PBE predicts that Zn3PbSn2P6 [P-4m2] (remark: without LO-TO splitting) has a top optical phonon of 339 cm⁻¹.